DFT results

According to HSE06 (relaxed in HSE06) + transition-state theory with r2SCAN prefactors, H_i in a melt-quenched a-InGaZnO$_4$ model, dT/dt = -270 K/ps during the quench (168-atom sample no. 7) (remark: a learned potential made the glass; the activation energy is too high, to judge by measurements) has a log₁₀ D$_q$ (cm² s⁻¹), q = +1, at 100 °C of -17.0, a log₁₀ D$_q$ (cm² s⁻¹), q = +1, at 200 °C of -13.6, a log₁₀ D$_q$ (cm² s⁻¹), q = +1, at 300 °C of -11.4 and a log₁₀ D$_q$ (cm² s⁻¹), q = +1, at 400 °C of -9.8.
At the r2SCAN + transition-state theory level, an O vacancy in amorphous In-Ga-Zn oxide (In:Ga:Zn = 5:1:6) (162-atom sample no. 2) (remark: a learned potential made the glass; not checked against measurements; corrected for the glass's own relaxation) shows a lg(D / cm² s⁻¹) at 200 °C, Fermi level at E$_C$, with trapping at charge 0 of -15.1.
At the DD-PBE0 + transition-state theory with r2SCAN prefactors level, interstitial H in amorphous In-Ga-Zn oxide (In:Ga:Zn = 2:1:2) (161-atom sample no. 2) (remark: a learned potential made the glass; the activation energy is too high, to judge by measurements) shows a log₁₀ D$_q$ (cm² s⁻¹), q = +1, at 100 °C of -20.7, a log₁₀ D$_q$ (cm² s⁻¹), q = +1, at 200 °C of -16.5, a log₁₀ D$_q$ (cm² s⁻¹), q = +1, at 300 °C of -13.7 and a log₁₀ D$_q$ (cm² s⁻¹), q = +1, at 400 °C of -11.7.
According to HSE06 (relaxed in HSE06) + transition-state theory with r2SCAN prefactors, hydrogen interstitial (H_i) in amorphous In-Sn oxide with In:Sn = 9:1 (153-atom sample no. 3) (remark: a learned potential made the glass; the activation energy is too high, to judge by measurements on In-Ga-Zn oxides) has a log₁₀ D$_q$ (cm² s⁻¹), q = +1, at 100 °C of -17.5, a log₁₀ D$_q$ (cm² s⁻¹), q = +1, at 200 °C of -13.9, a log₁₀ D$_q$ (cm² s⁻¹), q = +1, at 300 °C of -11.6 and a log₁₀ D$_q$ (cm² s⁻¹), q = +1, at 400 °C of -10.0.
At the HISS + transition-state theory with r2SCAN prefactors level, hydrogen interstitial (H_i) in amorphous In-Zn oxide with In:Zn = 2:1 (168-atom sample no. 4) (remark: a learned potential made the glass; the activation energy is too high, to judge by measurements) shows a log₁₀ D$_q$ (cm² s⁻¹), q = +1, at 100 °C of -17.5, a log₁₀ D$_q$ (cm² s⁻¹), q = +1, at 200 °C of -14.3, a log₁₀ D$_q$ (cm² s⁻¹), q = +1, at 300 °C of -12.3 and a log₁₀ D$_q$ (cm² s⁻¹), q = +1, at 400 °C of -10.9.
At the HSE06 + transition-state theory with r2SCAN prefactors level, interstitial hydrogen in amorphous indium gallium zinc oxide (In:Ga:Zn = 2:2:1) (168-atom sample no. 2) (remark: a learned potential made the glass; the activation energy is too high, to judge by measurements) shows a log₁₀ D$_q$ (cm² s⁻¹), q = +1, at 100 °C of -19.9.
At the HSE06 (relaxed in HSE06) + transition-state theory with r2SCAN prefactors level, interstitial hydrogen in amorphous indium gallium magnesium oxide (In:Ga:Mg = 1:1:1) (154-atom sample no. 3) (remark: a learned potential made the glass; the activation energy is too high, to judge by measurements on In-Ga-Zn oxides) shows a log₁₀ D$_q$ (cm² s⁻¹), q = +1, at 100 °C of -21.1, a log₁₀ D$_q$ (cm² s⁻¹), q = +1, at 200 °C of -16.8, a log₁₀ D$_q$ (cm² s⁻¹), q = +1, at 300 °C of -14.1 and a log₁₀ D$_q$ (cm² s⁻¹), q = +1, at 400 °C of -12.1.
According to HISS + transition-state theory with r2SCAN prefactors, hydrogen interstitial (H_i) in amorphous In-Zn oxide with In:Zn = 1:1 (162-atom sample no. 3) (remark: a learned potential made the glass; the activation energy is too high, to judge by measurements) has a log₁₀ D$_q$ (cm² s⁻¹), q = +1, at 100 °C of -18.4, a log₁₀ D$_q$ (cm² s⁻¹), q = +1, at 200 °C of -14.6, a log₁₀ D$_q$ (cm² s⁻¹), q = +1, at 300 °C of -12.1 and a log₁₀ D$_q$ (cm² s⁻¹), q = +1, at 400 °C of -10.5.
At the HSE06 (relaxed in HSE06) + transition-state theory with r2SCAN prefactors level, V_O in amorphous In-Ga-Zn-O (In:Ga:Zn = 3:1:1 at. ratio) (mean over samples) (remark: a learned potential made the glass; not checked against measurements) shows a log₁₀ D$_q$ (cm² s⁻¹), q = +2, at 100 °C of -19.5.
According to HISS + transition-state theory with r2SCAN prefactors, interstitial hydrogen in amorphous indium gallium zinc oxide (In:Ga:Zn = 10:1:1) (177-atom sample no. 2) (remark: a learned potential made the glass; the activation energy is too high, to judge by measurements) has a log₁₀ D$_q$ (cm² s⁻¹), q = +1, at 100 °C of -22.7, a log₁₀ D$_q$ (cm² s⁻¹), q = +1, at 200 °C of -18.1, a log₁₀ D$_q$ (cm² s⁻¹), q = +1, at 300 °C of -15.0 and a log₁₀ D$_q$ (cm² s⁻¹), q = +1, at 400 °C of -12.9.
At the HSE06 (relaxed in HSE06) + transition-state theory with r2SCAN prefactors level, hydrogen interstitial (H_i) in amorphous Ga-Zn oxide with Ga:Zn = 1:5 (150-atom sample no. 2) (remark: a learned potential made the glass; the activation energy is too high, to judge by measurements) shows a log₁₀ D$_q$ (cm² s⁻¹), q = +1, at 100 °C of -22.2, a log₁₀ D$_q$ (cm² s⁻¹), q = +1, at 200 °C of -17.7, a log₁₀ D$_q$ (cm² s⁻¹), q = +1, at 300 °C of -14.7 and a log₁₀ D$_q$ (cm² s⁻¹), q = +1, at 400 °C of -12.6.
At the r2SCAN + transition-state theory level, interstitial H in amorphous In-Ga-Zn oxide (In:Ga:Zn = 1:1:2) (162-atom sample no. 3) (remark: a learned potential made the glass; the activation energy is too high, to judge by measurements) shows a log₁₀ D$_q$ (cm² s⁻¹), q = +1, at 100 °C of -14.5, a log₁₀ D$_q$ (cm² s⁻¹), q = +1, at 200 °C of -11.7, a log₁₀ D$_q$ (cm² s⁻¹), q = +1, at 300 °C of -9.9 and a log₁₀ D$_q$ (cm² s⁻¹), q = +1, at 400 °C of -8.6.
At the r2SCAN + transition-state theory level, interstitial hydrogen in amorphous indium gallium zinc oxide (In:Ga:Zn = 1:3:6) (154-atom sample no. 1) (remark: a learned potential made the glass; the activation energy is too high, to judge by measurements) shows a log₁₀ D$_q$ (cm² s⁻¹), q = +1, at 100 °C of -15.8, a log₁₀ D$_q$ (cm² s⁻¹), q = +1, at 200 °C of -12.8, a log₁₀ D$_q$ (cm² s⁻¹), q = +1, at 300 °C of -10.9 and a log₁₀ D$_q$ (cm² s⁻¹), q = +1, at 400 °C of -9.5.
According to HSE06 (relaxed in HSE06) + transition-state theory with r2SCAN prefactors, an interstitial H atom in amorphous InGaSnZnO of composition In:Ga:Sn:Zn = 2:1:1:2 (mean over samples) (remark: a learned potential made the glass; the activation energy is too high, to judge by measurements on In-Ga-Zn oxides) has a log₁₀ D$_q$ (cm² s⁻¹), q = +1, at 100 °C of -18.6, a log₁₀ D$_q$ (cm² s⁻¹), q = +1, at 200 °C of -14.9, a log₁₀ D$_q$ (cm² s⁻¹), q = +1, at 300 °C of -12.5 and a log₁₀ D$_q$ (cm² s⁻¹), q = +1, at 400 °C of -10.8.